DFT results

evGW0@r2SCAN predicts that LiTaRuSi (#216) has a calculated minimum direct energy gap of 2.094 eV.
mTASK gives γ-Si3N4 (Fd-3m) (+1.6% uniaxial strain along [110], other dimensions held) a calculated minimum direct energy gap of 4.873 eV. In experiments on unstrained Si3N4 (γ, spinel, Fd-3m), the band gap is 5.05 eV.
HSE06@PBE gives ZnAl2SnN4 (#6) (+2% biaxial strain in the (001) plane) a calculated minimum direct energy gap of 2.070 eV.
GLLB-SC predicts that Ca4TeSF4 (#65) (+2.4% uniaxial strain along [010]) has a calculated minimum direct energy gap of 4.763 eV.
HSE06 predicts that magnesium sesquicarbide (#58) (at 12 GPa) has a calculated minimum direct energy gap of 3.546 eV, a harmonic average of the effective mass of holes over crystal directions of 1.087 m₀ and a median optical transition energy of 6.179 eV.
r2SCANh predicts that BaTiSn2O6 (#99) has a calculated minimum direct energy gap of 3.085 eV.
DSH predicts that C8H26Al2N4 (P-1) (at 4.5 GPa) has a calculated minimum direct energy gap of 7.066 eV.
PBEsol predicts that Zn4S3Te (R3m) has a calculated minimum direct energy gap of 0.178 eV.
AM05 predicts that BiF3 (P63/mmc) has a calculated minimum direct energy gap of 5.224 eV.
MS0 predicts that C10H6S2 (P-1) (at 0.5 GPa) has a calculated minimum direct energy gap of 2.798 eV.
PBEsol0 gives In2GaBSb4 (#121) a calculated minimum direct energy gap of 0.931 eV.
HSE06 predicts that YScC3N6 (Cm) has a calculated minimum direct energy gap of 3.483 eV and a median optical transition energy of 7.835 eV.
B3LYP gives Rb2BaCd2Se4 (#12) a calculated minimum direct energy gap of 2.547 eV.
mTASK gives SrPdBr6 (#148) (+1% uniaxial strain along [1-100]) a calculated minimum direct energy gap of 1.528 eV.
TASK predicts that La2TaNbO8 (C2) (+1.6% biaxial strain in the (100) plane, other dimensions held) has a calculated minimum direct energy gap of 5.135 eV.
r2SCAN gives SrPbGe2O6 (#225) (-1.5% uniaxial strain along [111]) a calculated minimum direct energy gap of 0.798 eV.